K2TlAl3F12 [R-3m] by DFT-r2SCAN => volume 14.4 Å³/atom
Ti2Ir3Zn [P4/mmm] by DFT-r2SCAN => volume 14.5 Å³/atom
half-Heusler NbCoSb [F-43m, no. 216] by DFT-r2SCAN => volume 17.5 Å³/atom
Co2O3 [Pbcn] by r²SCAN+U => volume 8.2 Å³/atom
triclinic francium cerium bromide (FrCe2Br8) [P-1, no. 2] by r²SCAN+U => volume 39.1 Å³/atom
monoclinic LaMg9Al3 intermetallic [C2/m, no. 12] by DFT-r2SCAN => volume 22.1 Å³/atom
monoclinic Cs2CeI4Cl2 [C2/m, no. 12] by r²SCAN+rVV10 => volume 41.3 Å³/atom
CeYO2Te [I4mm] by DFT-r2SCAN => volume 20.4 Å³/atom